{"formula": "nickeline (NiAs)", "sg": "P63/mmc", "case": "-1.5% biaxial strain in the (10-10) plane", "xc": "revTPSS", "density of states within about 0.2 eV of the Fermi level [states/eV per atom]": 0.541, "mean Fermi velocity [10⁵ m/s]": 5.559, "energy relative to the unstrained cell [meV/atom]": 3.239, "mean in-plane stress, positive in tension [GPa]": -2.562}
{"formula": "tetragonal NiCo₂Ge₂", "sg": "P4/mbm, No. 127", "xc": "r²SCAN", "density of states within about 0.2 eV of the Fermi level [states/eV per atom]": 0.670}